First-principles data

Task: estimate the DFT-r2SCAN result for Ga substituting for Pb (next to 4 Se and 2 Te) in Pb3SnSe3Te in Amm2 (1 in 12).
Answer: substitution energy E_sub 1.00 eV

Task: estimate the HSE06+D3 result for a nanosheet of triclinic ZrS2IBr in P-1, triclinic (thickness of 2 layers).
Answer: E_vac − E_VBM 6.68 eV

Q: What does rVV10 give for orthorhombic CdSnSCl2 in Cmcm, orthorhombic?
A: The B_0 is 36 GPa.

Q: What does revTPSS give for the point defect F_i^× in orthorhombic RuWO5 (ruthenium tungsten oxide) in Pmma, orthorhombic (28-atom cell, μ_i = μ_i(pure element)) (remark: doubtful: it includes the strain energy of another functional's geometry)?
A: The formation energy E_f is -0.23 eV.

Task: estimate the HISS result for the (010) face of monoclinic CsSnSb (cesium tin antimonide) in C2/m, monoclinic (8.9-Å-thick slab).
Answer: EA 3.06 eV

Q: What does SevenNet-l3i5 (machine-learned potential) give for the point defect Hg_Cd (site 2 of 2) in tetragonal ordered Mg0.375Cd0.375Zn0.25Se in P-4, tetragonal (1 out of 6)?
A: The substitution energy E_sub is 0.90 eV.

Q: What does vdW-DF2 give for a neutral Ni vacancy (site 1 of 3) in RhNi3Ge4 in Pm (32-atom cell, from the pure elements) (remark: doubtful: it includes the strain energy of another functional's geometry)?
A: The formation energy E_f is 0.40 eV.

Q: What does PET-OMat-S (machine-learned potential) give for the point defect Hf_Ge^× in rhombohedral HfGe3Si2N8 in R3m, rhombohedral (28-atom cell, μ_i = μ_i(pure element))?
A: The formation energy E_f is -3.08 eV.